DFT results

r2SCAN gives tetragonal AlTi2BaO in P4/nmm, No. 129 an energy of formation of -1.0 eV per atom. r²SCAN+rVV10 predicts that WC-type tantalum nitride has an energy of formation of -1.4 eV per atom. When TaN (phase not stated) is measured, the formation enthalpy is -243.3 kJ/mol (298 K). r2SCAN predicts that orthorhombic zinc diselenite in Pbcn, No. 60 has a density of 4.69 g/cm³, an energy above competing phases of -6 meV/atom and a cohesive energy of 3.61 eV/atom. r2SCAN gives rhombohedral Zn3Li2Na2S5 (11-20) in R3m, No. 160 a surface energy of 0.5 J/m². r2SCAN predicts that the (010) surface of MgBeTe2 in Pna21 has a surface energy of 0.3 J/m². BEEF-vdW gives monoclinic NiLu2Ge6 in C2/m, No. 12 an energy of formation of -0.4 eV per atom. r2SCAN predicts that rhombohedral ReNaN2 in R3m, No. 160 has a volume of 10 Å³ per atom. r2SCAN gives monoclinic MoIrPt14S16 in Cm, No. 8 a shear modulus of 52 GPa and a Young's modulus of 140 GPa. LDA predicts that W2MoAu2Si5 in Pmmn (compare: mixture) has a volume in LDA of 14.07 Å³ per atom and a formation energy in LDA of -0.338 eV per atom. HSE06 gives triclinic CuY2LuO6 in P-1, No. 2 a calculated band gap of 2.0 eV. r²SCAN+rVV10 gives wurtzite-derived Zn2SbN3 in Cmc21 a density of 6.37 g/cm³, an energy above competing phases of 30 meV/atom and a cohesive energy of 3.45 eV/atom. r²SCAN+rVV10 predicts that cubic Nb2Hg2O7 in Fd-3m, No. 227 has a bulk modulus of 172 GPa. r2SCAN predicts that trigonal GaNi2Sb2 in P-3m1, No. 164 has a net moment of 0.0 μB per atom. r2SCAN gives rhombohedral Au2Ti3C2 in R-3m, No. 166 a shear modulus of 82 GPa and a Young's modulus of 214 GPa. the study of adsorption in HSE06 (starting from r²SCAN's structures) gives orthorhombic HgPdZr (210) in Pnma, No. 62 an adsorption energy of H by HSE06 of -0.58 eV, an adsorption energy of OH by HSE06 of -1.51 eV and an adsorption energy of H less that of OH by HSE06 of 0.93 eV. r2SCAN gives rhombohedral sodium tantalate in R-3, No. 148 a net moment of 0.0 μB per atom. r2SCAN predicts that hexagonal Au2Ta3N2 in P63/mmc, No. 194 has an energy of formation of -0.7 eV per atom. r2SCAN predicts that the (101) surface of Sr2MgWO6 in I4/m has a surface energy of 1.4 J/m². r2SCAN predicts that triclinic Hf2Ba5S11 in P-1, No. 2 has a density of 4.63 g/cm³, an energy above competing phases of 34 meV/atom, a cohesive energy of 5.07 eV/atom and a states at Fermi level of 0.03 per eV per atom. HSE06 gives trigonal In2PtTe2Se2 in P3m1, No. 156 a calculated least direct gap of 1.10 eV and a calculated band gap with spin-orbit coupling of 0.68 eV. PBEsol against the same mixture relaxed again predicts that RbBe2ScAl6V2O18 in R-3m (compare: mixture) has an energy in PBEsol above the mixture of its competing phases of 47 meV per atom. r2SCAN gives the neutral V_Zn defect in tetragonal Zn2OSe in I-42d, No. 122 (μ_Zn at the Zn-rich limit) a defect formation energy of 3.1 eV. r2SCAN predicts that tetragonal Cu2Pd2Er5 in I4/mmm, No. 139 has a volume of 21 Å³ per atom. r2SCAN gives tetragonal Pd2RhNb in I4/mmm, No. 139 an energy of formation of -0.4 eV per atom.